## methylated a-SiO2 representing SiOCH, with surface densities of 2.8 nm⁻² for Si-CH3 and 1.4 nm⁻² for OH, RuO4 adsorbed on a full inhibitor layer of butylphosphonic acid (bound by BuPO3H2 + OH* → PC4H10O3* + H2O; 0.7 per nm²), cell footprint 1.45 nm²
r2SCAN+rVV10 results
remark: not checked against measurements; one patch of a glass that a learned potential made; the slab may have a lower form
molecular ΔE_ads (negative for binding): -0.43 eV